Computed values

According to HISS+SOC, the (100) surface plane of HgCs2ClBr3 (Immm, orthorhombic) (13.6 Å film) has an ionization potential (IP) of 6.1 eV. At the r2SCAN meta-GGA level, iron incorporated on the indium sublattice (site 2 of 2) in indium(III) antimonide-IV (Cmcm, orthorhombic) (1 in 12) shows a spin polarization near the Fermi level of -5.27 %, a net spin magnetisation per cell of 3.435 μ_B and a maximum spin magnetic moment on a single atom of 3.273 μ_B. According to r²SCAN+D3(BJ), AgBa2B2S6 (C2/m, monoclinic) has a formation energy of -1.3 eV atom⁻¹. At the DD-RSH-CAM level, Sn substituting for Bi in SrBi2Al2O7 (R32) (1 in 8) shows a theoretical E_gap (HOMO-LUMO) of 3.424 eV, a net spin magnetisation per cell of 1 μ_B and a maximum spin magnetic moment on a single atom of 0.335 μ_B. According to DFT-LDA, AlTi3CN (P-3m1, trigonal) has a D(E) averaged from about 0.4 eV below to about 0.4 eV above EF of 0.419 states/eV per atom. According to r2SCAN meta-GGA, the (11-20) surface of Ti4SiC2Sb (P-6m2) (6.2 Å film) has an average distance from each atom to its closest neighbor of 2.173 Å, a film thickness (nucleus to nucleus) of 5.749 Å and a shortest nearest-neighbor distance of 1.993 Å. At the r2SCAN meta-GGA level, Ga5Al3As4Sb4 (Cm) shows a formation energy of -0.4 eV atom⁻¹. According to PET-OMAD-S (machine-learned potential), Nb2C (Pnma) has a mean atomic volume of 14 Å³/atom. According to DFT (PBEsol), copper incorporated on the aluminum sublattice (site 2 of 5) in intermetallic CoAl7 (P2/m, monoclinic) (1 in 28) has a ΔE_sub of -0.2 eV. At the r2SCAN meta-GGA level, Ca2Ni3P4 (calcium nickel phosphide) (P-4m2, tetragonal) shows a lattice parameter a of 3.878 Å and a unit-cell edge length c of 9.160 Å. At the r²SCAN+rVV10+SOC level, a nanosheet of NbPo2H (R3m, rhombohedral) (2 layers) shows a theoretical band-gap energy of 0.7 eV. According to r²SCAN+SOC, BaCu2Si (P63/mmc) (remark: doubtful: it includes the strain energy of another functional's geometry) has a formation energy of -0.3 eV atom⁻¹. According to HSE06 hybrid DFT, intermetallic ZrAuZn2 (Fm-3m, cubic) has a D(E) averaged from about 0.2 eV below to about 0.2 eV above EF of 0.385 states/eV per atom and an average vF of 5.955 10⁵ m/s. According to MACE-MPA-0 (machine-learned potential), MgGeO3 (magnesium metagermanate) (Cm, monoclinic) has a B0 of 108 GPa. Experimentally, MgGeO3 (ilmenite, R-3) has a bulk modulus of 195 GPa (diamond-anvil powder XRD). According to r²SCAN+SOC, intermetallic Sr5Ag2Zn (Fmmm, orthorhombic) has a D(E) averaged from about 0.4 eV below to about 0.4 eV above EF of 0.754 states/eV per atom. At the SevenNet-l3i5 (machine-learned potential) level, ordered ZnSe0.4Te0.6 (Imm2, orthorhombic) shows a formation energy of -0.6 eV atom⁻¹. According to r2SCAN meta-GGA, Gd substituting for La in Na2LaO6I (R-3) (1 in 7) has a net spin magnetisation per cell of 7 μ_B and a maximum spin magnetic moment on a single atom of 6.742 μ_B. According to r2SCAN meta-GGA, the (010) surface plane of intermetallic BaAg5Ga2 (Immm, orthorhombic) (11.3 Å film) has a theoretical band-gap energy of 0.0 eV. At the DFT (PBEsol) level, the neutral cobalt vacancy (4-fold site) in PtCoGe (platinum cobalt germanide) (P3m1, trigonal) (36-atom cell) shows a D(E) averaged from about 0.4 eV below to about 0.4 eV above EF of 0.722 states/eV per atom, a spin polarization near the Fermi level of -1.65 % and a maximum spin magnetic moment on a single atom of 0.082 μ_B. At the MACE-MPA-0 (machine-learned potential) level, HfNbNiSi2 (hafnium niobium nickel silicide) (C2/m, monoclinic) shows a softest optical mode frequency at q = 0 (negative if unstable) of 89.27 cm⁻¹. At the r²SCAN-L level, a (001) film of MgAs2 (about 8 Å thick, with Bi for the outermost As) shows a theoretical smallest direct gap of 1.196 eV. At the DFT (PBEsol) level, Nb2PdS4 (niobium palladium sulfide) (P-1, triclinic) shows a mean atomic volume of 17 Å³/atom. According to rVV10, a nanosheet of Mn3PtS8 (manganese platinum sulfide) (R-3m, rhombohedral) (2 layers) has a cleavage energy Ecl of 0.4 J m⁻². At the WC level, bromine incorporated on the tellurium sublattice in PdTeI (P42/mmc, tetragonal) (1 in 8) shows a D(E) averaged from about 0.4 eV below to about 0.4 eV above EF of 0.486 states/eV per atom.